CsAs₄N₃O₆ (P6/mmm, hexagonal) | CAM-B3LYP | calculated minimum vertical band gap 7.514 eV
HgMg₃Se₃Te (P3m1, trigonal) | PBEsol+SOC | calculated energy band gap 0.18 eV
C₁₇H₁₅AsO₄ (P1, triclinic) | r²SCAN+D3(BJ)-ATM | cell volume per atom 9.6 Å3/atom
LaPtAlO6 (P312) | BLYP | mean density of states in a window of roughly ±0.2 eV centred on E_F 0.930 states/eV per atom
3R-NbS2 (R3m), at 2 GPa | rev-vdW-DF2 | cell volume per atom 18.4 Å3/atom
Mg₃P₂O₈ (Cmce, orthorhombic), biaxial ε_∥ = -1%, (001) plane | r2SCAN meta-GGA (remark: doubtful) | orientationally averaged effective hole mass (harmonic average) 2.530 m₀
BaGd₂Se₃ (P3̄m1, trigonal) | DFT (PBEsol) (remark: not the ground state) | net magnetization 2.27 μ_B/atom
AlAs₂GaN₄ (I4̄, tetragonal), lattice fixed to that of AlIn₂GaN₄ | r2SCAN meta-GGA | power reflection coefficient at 589 nm 31.43 % | n(589 nm) 2.599 | extinction coefficient κ (λ = 589 nm) 1.487 | n(193 nm) 2.106 | extinction coefficient κ (λ = 193 nm) 2.036
LaGeTeO₆ (P312, trigonal) | DFT (PBEsol) (remark: doubtful: the average over energy may be far from the value at the Fermi level itself, and can even change the other way) | mean density of states in a window of roughly ±0.2 eV centred on E_F 0.509 states/eV per atom
Pb₅SSe₂Te₂ (R3m, rhombohedral) | DFT (PBEsol) | total energy with respect to the R3̄m configuration with 29% unlike-atom pairs 0.000 meV/atom
Ni₅CuAl₄ (P4/mmm, tetragonal) | DFT (PBEsol) (remark: without LO-TO splitting) | highest-frequency Γ mode without LO–TO splitting 371 1/cm
Pt₂GeSi₂ (P6₃/mmc, hexagonal) | HSE03+SOC | calculated energy band gap 0.00 eV
SnSc₂Se₂Te₂ (C2, monoclinic), ordered C2 structure | r2SCAN meta-GGA | cell volume per atom 28.5 Å3/atom
Sr2Ni6Sn (C2/m) | SevenNet-l3i5 (machine-learned potential) | cell volume per atom 17.0 Å3/atom
UCoAl₄ (P6̄2m, hexagonal), +3% strain along the [0001] axis, no transverse cell relaxation | MACE-MPA-0 (machine-learned potential) | strain energy 8.335 meV/atom | uniaxial stress σ (positive in tension) 5.283 GPa
Zr₂Pt₂GaBi (I4̄2d, tetragonal), biaxial ε_∥ = +1%, (110) plane | DFT (PBEsol) | electron band mass 0.81 m₀